Calculated properties

Within DFT-LDA, a nanosheet of BiSbTe$_3$ is found to have an ionization energy of 5.5 eV.
Within DFT (PBEsol), cubic Ni$_4$TbY (F$\bar{4}$3m) (+1% biaxial strain in the (001) plane) is found to have a D(E) averaged from about 0.2 eV below to about 0.2 eV above E$_F$ of 1.730 states/eV per atom, a spin polarization near the Fermi level of -72.24 %, a largest on-site spin moment of 5.780 μB, a strain energy per atom of 1.458 meV/atom and an average in-plane normal stress (+ tensile, − compressive) of 1.686 GPa.